Computed values

According to G0W0 from HSE06 with spin-orbit coupling, RhGeAs (P2₁/c, No. 14) (start: HSE06) has a margin of the class by G0W0 of 0.25 eV and an inversion energy by G0W0 (negative if inverted) of 0.25 eV.
According to G0W0 from HSE06 with spin-orbit coupling, KAu3Ga4 (P4/mmm) has a margin of the class by G0W0 of 0.27 eV.
At the G0W0 from HSE06 with spin-orbit coupling level, Sn₃Hg₃La₂ (Pmmm, No. 47) shows a margin of the class by G0W0 of 0.12 eV.
According to G0W0 from HSE06 with spin-orbit coupling, Au₂Ni₄Si₇ (C2/m, No. 12) has a margin of the class by G0W0 of 0.02 eV.
According to G0W0's levels and their symmetry (from r2SCAN, with HSE06's spin-orbit coupling), rhombohedral Bi₂Se₃ (start: r²SCAN) has a margin of the class by G0W0 of 0.04 eV and an inversion energy by G0W0 (negative if inverted) of -0.04 eV.
According to G0W0 from HSE06 with spin-orbit coupling, PtAs (P2₁/c, No. 14) (start: HSE06) has a margin of the class by G0W0 of 0.15 eV.